First-principles data

Q: What does PBEsol give for TiGe3 (No. 221)?
A: The calculated bandgap is 0.00 eV.

Task: estimate the r2SCAN result for LiCu3Re6Te3S8 (No. 167).
Answer: net magnetic moment μ 0.00 μB/atom

Q: What does DD-RSH-CAM give for B4O3N2 (No. 11)?
A: The calculated bandgap is 8.16 eV.

Task: estimate the Boltzmann equation in r2SCAN+U result for TaVO4 (No. 109).
Answer: κ_C/(κ_P + κ_C) at T = 300 K (r2SCAN+U phonon BTE) 4.52 % and mean phonon Γ/ω (r2SCAN+U, 300 K) 1.7 %

Task: estimate the r2SCAN's bands fitted to HSE06's (with spin-orbit coupling) result for Bi6TeO12 (No. 2).
Answer: E_g of the adopted band structure in HSE06 with spin-orbit interaction 3.32 eV

Q: What does r2SCAN+U give for LiMnAlF6(11-20) (No. 150) (remark: may be polar)?
A: The γ_surf is 0.95 J/m^2.

Q: What does r2SCAN+rVV10 give for tungsten aluminium boride (WAlB) (No. 63)?
A: The G is 163 GPa and the Young's modulus is 401 GPa.

Q: What does r2SCAN give for Cu3Sn (I4/mmm)?
A: The spin polarization of the current (negative for minority spin) is 0.00 %, the smallest principal plasma frequency is 7.46 eV, the ħω_p (largest principal component) is 7.70 eV, the bulk resistivity times mean free path, ρ_0λ is 9.9 10⁻¹⁶ Ω m², the ρ_0λ along the optimal transport axis is 9.7 10⁻¹⁶ Ω m² and the highest ρλ among the transport axes is 10.2 10⁻¹⁶ Ω m².

Q: What does r2SCAN+rVV10 give for Pb3Te2Se (No. 164) (temperature: 300)?
A: The largest eigenvalue of κ_lat (r2SCAN, phonon BTE, T = 300 K) is 1.27 W m⁻¹ K⁻¹, the directionally averaged lattice thermal conductivity κ_l at 300 K for a monoisotopic composition (Peierls–Boltzmann equation, r2SCAN) is 1.19 W m⁻¹ K⁻¹, the four-phonon contribution to the total scattering rate of heat-carrying phonons at 300 K (BTE, r2SCAN) is 16.9 %, the phonon mean free path at 50% cumulative lattice thermal conductivity at 300 K (BTE, r2SCAN) is 4.2 nm, the κ_lat along the a axis at 300 K from the phonon Boltzmann equation in r2SCAN is 1.15 W m⁻¹ K⁻¹ and the lattice thermal cond. κ_latt ∥ b (T = 300 K, r2SCAN, Boltzmann eq.) is 1.15 W m⁻¹ K⁻¹.

Q: What does r2SCAN+rVV10 give for CaGd2ThAs4 (No. 13) (remark: the magnetic order is undecided)?
A: The net magnetic moment μ is 0.00 μB/atom.

Q: What does r2SCAN+U give for Rb4FeCrO8 (Pmn21)?
A: The bulk elastic modulus is 29 GPa.

Task: estimate the Boltzmann equation in r2SCAN+rVV10 result for WB2S4 (No. 166) (temperature: 300).
Answer: average lattice thermal conductivity at 300 K from the Boltzmann transport equation with r2SCAN 141.45 W m⁻¹ K⁻¹, r2SCAN+vdW average phonon linewidth-to-frequency ratio at 300 K 0.2 % and Wigner coherence term as a fraction of the total lattice thermal conductivity at 300 K (r2SCAN, Boltzmann transport) 0.00 %

Task: estimate the r2SCAN result for Fe2CoNi (Fm-3m).
Answer: net magnetic moment μ 2.21 μB/atom

Task: estimate the r2SCAN result for BaBi4Sn4O15(011) (No. 36).
Answer: γ_surf 0.81 J/m^2

Task: estimate the r2SCAN+U result for Tl2Mo4O13 (No. 173).
Answer: ΔE_f -1.79 eV per atom

Q: What does r2SCAN give for Li5SbO5 (No. 12)?
A: The ΔE_f is -2.04 eV per atom.